DFT results

Task: estimate the RPBE//rev-vdW-DF2 result for the reaction Ru(dmbd)(CO)3* + O* → Ru(CH3C(CH)C(CH2)CH3)(CO)3* + OH* on Ru(10-15) (dmbd: 2,3-dimethylbutadiene) (remark: the barrier may be far too high, as the path may not begin at the reactant's lowest pose).
Answer: barrier height from the separately adsorbed reactants 1.68 eV

Q: What does r2SCAN+rVV10 give for a Ti atom (bonded to 4 O, and to 2 O of the surface) of intact adsorbed Ti(OiPr)4 on hydroxylated monoclinic HfO2(-111), with 2.3 terminal OH and 2.3 bridging OH per nm² (coverage 0.57 per nm²)?
A: The distance from Ti to its nearest bonded O neighbour is 1.78 Å, the maximum Ti–O bond length is 2.02 Å, the minimum Ti–O bond distance to the substrate is 2.13 Å, the d_max(Ti–O_surf) is 2.20 Å and the height above the topmost non-hydrogen atom of the adsorbate-free surface is 0.9 Å.

Task: estimate the RPBE//rev-vdW-DF2 result for SiH2I2 on NiSi(111) (Ni/Si termination) precovered by N,N′-diisopropylacetamidinate at 1.3 per nm² (1.54 nm² cell, iPr-amd: N,N'-diisopropylacetamidinate) (remark: the same calculation in rev-vdW-DF2 missed its lab check on clean surfaces; an adsorbed state may be short-lived; the clean surface's cell may differ in width; it binds differently on the clean surface).
Answer: shift in adsorption energy vs. the clean surface (positive if weaker) 0.14 eV

Q: What does r2SCAN+rVV10 give for the band of the Hf-O stretch of OH bonded to Hf (one mode per cell) at the reacting site after the step Hf-O-H* + AlMe3 → Hf-O-AlMe2* + CH4 (earlier: HfCl4 binds at O-H and loses Cl as HCl, then H2O replaces the grafted group's Cl with OH, releasing HCl (three times)) on hydroxylated (101) face of α-cristobalite SiO2 with 4.9 OH nm⁻² present as single silanols (simulation cell of 1.6 nm²) (remark: the product may have lower forms)?
A: The average bond length for the stretching mode is 1.976 Å and the k∥ (Cartesian, interatomic, along the bond) is 18.3 eV/Å².

Task: estimate the HSE06 on r2SCAN geometries result for an H atom (neighbours Ga at 1.59 Å (which has 4 O); nearest O at 2.53 and 2.57 Å) at an O vacancy with one H 2.3 Å away (charge 0; as H on metal; the missing O was bonded to 3 Ga; the metals nearest to the vacant site are Ga at 1.6 Å, Ga at 1.7 Å, Ga at 1.9 Å, Zn at 3.2 Å and Ga at 3.3 Å) in amorphous Ga-Zn oxide (Ga:Zn = 5:1) (remark: not checked against measurements; a learned potential made the glass; this form is never the stable one in HSE06).
Answer: A_iso(¹H) 12.4 MHz, principal value of A(¹H) with the smallest magnitude 10.0 MHz, ¹H HFCC (intermediate-magnitude principal component) 10.1 MHz and principal hyperfine parameter Aii of ¹H (largest in magnitude) 17.0 MHz

Task: estimate the HSE06 on r2SCAN geometries result for a Ga atom (neighbours O at 1.82, 1.84 and 1.87 Å; H at 1.53 Å; nearest metal Ga at 3.05 Å; 1.53 Å from the defect) at an O vacancy holding one H (charge -1; as H on metal; the missing O was bonded to 3 Ga; nearest metals Ga at 1.9 Å, Ga at 1.9 Å, Ga at 2.0 Å, Ga at 2.6 Å and Ga at 3.2 Å) in amorphous Ga2O3 (remark: such values missed their lab check; a learned potential made the glass; metals trap two of the electrons).
Answer: nuclear quadrupole coupling constant C_Q of ⁷¹Ga -24.0 MHz and EFG asymmetry parameter η 0.49

Q: What does ωB97M-V/SMD//B3LYP-D4 give for the third transition state in the aqueous cleavage of the Si-N bond of Si(NH2)3-NH2 (a cluster model of silicon nitride) by F⁻ (6 further explicit waters, etchant at 1 mol/L, associative path; at this point: Si-N breaks)?
A: The Si–N(leaving group) Wiberg bond index is 0.09, the IAO charge on the central Si atom is 1.84 e and the q_IAO(leaving N) is -0.86 e.

Task: estimate the HSE06 ΔSCF on r2SCAN+rVV10 geometries result for a C atom (in C2H5Ga; bonded to 2 H, C and Ga) of the adsorbed product of the step O-H* + O-GaEt2* → (O)2GaEt* + C2H6 (earlier: GaEt3 binds at O-H and loses Et as C2H6) on amorphous InGaZnO4 with 6.9 OH groups/nm² (areal coverage of 0.86 per square nanometer) (remark: not checked against measurements; one small patch, and a learned potential made the glass; the surface is metastable, as it has a lower form; the product may have lower forms).
Answer: C 1s XPS binding-energy shift relative to C bonded to 2 H, C and Ga in gas-phase TEG -0.74 eV

Task: estimate the r2SCAN+rVV10 on r2SCAN geometries result for an extra Co atom in amorphous HfAl2O5 (charge 0, mean over cells) (remark: not checked against measurements; a learned potential made the glass; charge or spin leaves the guest in some cells; an electronic state is unsure).
Answer: barrier to diffuse 10 Å from its lowest-energy site 2.39 eV

Q: What does RPBE on rescaled r2SCAN geometries give for C trapped at a vacancy in Os (space group P63/mmc) (C next to 5 Os, including the vacancy's formation, C taken from diamond) (remark: not checked against measurements)?
A: The solution energy without ZPE correction is 4.35 eV.

Task: estimate the LC-ωPBE-D3(BJ)/SMD//B3LYP-D4 with no outer waters and a literature proton hydration energy result for the solution equilibrium [Cd(C2H7NO)(H2O)4]^2+ + H2O <=> [Cd(C2H7NO)(OH)(H2O)4]^+ + H^+ (water as solvent) (ligand, in any protonation state: ethanolamine) (remark: the same calculation in ωB97M-V/SMD missed its lab check; the method's mean absolute error on like measurements is 4.1 log units).
Answer: −log₁₀ Ka (T = 25 °C) 14.2

Task: estimate the PBEsol ΔSCF on HSE06 geometries result for an O atom (bonded to 1 Si at 1.56 Å and 1 Hf at 2.01 Å with an angle of 126°; 5.9 Å from the defect's centre; 0.1 Å into the amorphous HfO2 from the SiO2/HfO2 interface nearest the channel's upper face) at an O vacancy (charge 0; 0.9 Å into the amorphous SiO2 from the SiO2/HfO2 interface nearest the channel's upper face) in a stack of HfO2/SiO2/Si(001) (remark: atoms' shifts narrowly missed their lab check; one small model of the interface; includes a wider rearrangement of the stack; its carriers may lie in a trap of the stack's own; atoms move off their sites; a lower structure may be missing).
Answer: O 1s CLS vs. the same atom with the defect absent 0.05 eV, O 1s chemical shift due to initial-state effects, relative to the same atom in the defect-free system 0.05 eV and contribution of final-state screening to the oxygen 1s XPS shift compared with the same atom without the defect 0.00 eV